First-principles data

substrate-free film of 3 cation layers cut parallel to (0001) from a wurtzite-type AlN crystal (P63mc), bare, faces named by its polarization as cut by r2SCAN+rVV10 (remark: not checked against measurements; the film left that phase as it relaxed, and what it became depends on the search) -> excess stress per face along the cell's 3.10 Å edge (positive if tensile) -8.30 N/m, excess stress per face perpendicular to the cell's 3.10 Å edge (positive if tensile) -8.30 N/m, magnitude of the shear excess stress per face along the cell's 3.10 Å edge 0.00 N/m